2H-WTe2 (space group P63/mmc) was studied in optB88-vdW, where its energy of formation equals 0.03 eV/atom. In experiments on WTe2 (Pmn21), the formation enthalpy is -38 kJ/mol, or -0.131 eV/atom (single crystal, 298.15 K, fluorine combustion calorimetry).
Within AM05, VHfO$_4$ (space group Pc) (remark: doubtful: it includes the strain energy of another functional's geometry) is found to have an energy of formation of -2.85 eV/atom.